{"formula": "Zr6CN2", "sg": "P-31m, trigonal", "xc": "r2SCAN", "ratio of the second-greatest to the greatest of the three principal plasma energies": 0.99, "share of sunlight that a flat surface absorbs [%]": 51, "transmittance of daylight through a film 10 nm thick [%]": 32, "plasmonic quality −ε1/ε2 at 633 nm": 0.00, "reflectance at 633 nm [%]": 48, "contrast of the reflectance between polarisations at 633 nm [points]": 0}
{"formula": "AgSn2Se3", "sg": "Immm", "xc": "r2SCAN+rVV10", "ratio of the second-greatest to the greatest of the three principal plasma energies": 0.76, "share of sunlight that a flat surface absorbs [%]": 51, "transmittance of daylight through a film 10 nm thick [%]": 16, "plasmonic quality −ε1/ε2 at 633 nm": 0.00, "reflectance at 633 nm [%]": 50, "contrast of the reflectance between polarisations at 633 nm [points]": 4}
{"formula": "HfNbSn", "sg": "I4/mmm, tetragonal", "xc": "r2SCAN+rVV10", "ratio of the second-greatest to the greatest of the three principal plasma energies": 1, "share of sunlight that a flat surface absorbs [%]": 44, "transmittance of daylight through a film 10 nm thick [%]": 21, "plasmonic quality −ε1/ε2 at 633 nm": 0.00, "reflectance at 633 nm [%]": 55, "contrast of the reflectance between polarisations at 633 nm [points]": 0}
{"formula": "In2Sn", "sg": "C2/m, monoclinic", "xc": "r2SCAN", "ratio of the second-greatest to the greatest of the three principal plasma energies": 1, "share of sunlight that a flat surface absorbs [%]": 12, "plasmonic quality −ε1/ε2 at 1550 nm": 2.47, "reflectance at 1550 nm [%]": 95, "contrast of the reflectance between polarisations at 1550 nm [points]": 1}